Simulation summary

Formula & Space group & System & Method & Remark & Result \\
\hline
monoclinic O$_{2}$Zr & P2$_{1}$/c & H$_\text{i}$, M$_{tot}$ = 0 μ_B at q = +1, M$_{tot}$ = 1 μ_B at q = 0 & HISS & one charge is never the lowest (negative U); the host also self-traps holes; such values missed their lab check & 0 K emission peak width (FWHM) for capture of a VBM hole by the 0 charge state 0.57 eV \\
β-N$_{4}$Si$_{3}$ & P6$_{3}$/m & Fe$_\text{Si}$, M$_{tot}$ = 4 μ_B at q = 0, M$_{tot}$ = 5 μ_B at q = -1 & DD-r²SCAN & the spin is unsure; may be a broken-symmetry spin state; such values missed their lab check & luminescence band width at 0 K for capture of an electron by the defect with charge 0 0.63 eV \\
3C-CSi & - & Ni$_\text{Si}$, M$_{tot}$ = 1 μ_B at q = +1, M$_{tot}$ = 2 μ_B at q = 0 & HISS & such values missed their lab check & luminescence band width at 0 K for capture of an electron by the defect with charge +1 0.36 eV \\
diamond cubic Si & Fd-3m & vacancy of Si next to interstitial F, net spin 0 μB at charge +1 and 1 μB at charge 0 & DD-r²SCAN & such values missed their lab check & 0 K emission peak width (FWHM) for capture of a VBM hole by the 0 charge state 0.06 eV \\
baddeleyite-type HfO$_{2}$ & - & (Zr$_\text{Hf}$–v$_\text{O}$) defect complex, O sublattice position coordinated by 4 Hf atoms, mean separation 2.20 Å, total spin magnetization 1 μB (charge state -1), 0 μB (charge state -2) & DD-r²SCAN & the spin is unsure; the host also self-traps holes; such values missed their lab check & 0 K emission peak width (FWHM) for capture of a VBM hole by the -2 charge state 0.46 eV \\
alpha-Al$_{2}$O$_{3}$ & - & Ca$_\text{Al}$, M$_{tot}$ = 2 μ_B at q = +1, M$_{tot}$ = 1 μ_B at q = 0 & HISS & such values missed their lab check & luminescence band width at 0 K for capture of an electron by the defect with charge +1 0.92 eV \\
hexagonal GaN & - & (Si$_\text{Ga}$–v$_\text{N}$) defect complex, M$_{tot}$ = 1 μ_B at q = +1, M$_{tot}$ = 0 μ_B at q = 0 & HISS & the pair isn't bound at some charges; such values missed their lab check & 0 K emission peak width (FWHM) for capture of a VBM hole by the 0 charge state 0.42 eV \\
ordered Hf$_{0.5}$Zr$_{0.5}$O$_{2}$ & Pc & W$_\text{Hf}$, M$_{tot}$ = 1 μ_B at q = +1, M$_{tot}$ = 2 μ_B at q = 0 & r2SCAN meta-GGA & the host also self-traps holes; such values missed their lab check & 0 K emission peak width (FWHM) for capture of a VBM hole by the 0 charge state 0.52 eV \\
diamond-cubic Ge & Fd-3m & Pt on Ge's site, net spin 0 μB at charge 0 and 1 μB at charge -1 & DD-r²SCAN & the spin is unsure; such values missed their lab check & luminescence band width at 0 K for capture of an electron by the defect with charge 0 0.04 eV \\
w-AlN & - & C$_\text{N}$, net spin moment: 0 μB for charge +5, 1 μB for charge +4, metastable defect configuration for charge +4 & r2SCAN meta-GGA & it has rearranged away from the named sites; an unsure charge correction; one charge would lose its carrier to a band; such values missed their lab check & luminescence band width at 0 K for capture of an electron by the defect with charge +5 0.51 eV \\
Si2N2O & Cmc21 & vacancy of Si, net spin 1 μB at charge -1 and 0 μB at charge -2, in a metastable form at charge -1 & HISS & one charge is never the lowest (negative U); such values missed their lab check & luminescence band width at 0 K for capture of an electron by the defect with charge -1 0.72 eV; 0 K emission peak width (FWHM) for capture of a VBM hole by the -2 charge state 0.70 eV \\
zincblende Si$_{0.5}$Ge$_{0.5}$ & - & N$_\text{Si}$, ordered alloy, total magnetic moment 0 μB for q = +1 and 1 μB for q = 0 & r2SCAN meta-GGA & such values missed their lab check & luminescence band width at 0 K for capture of an electron by the defect with charge +1 0.07 eV; 0 K emission peak width (FWHM) for capture of a VBM hole by the 0 charge state 0.07 eV \\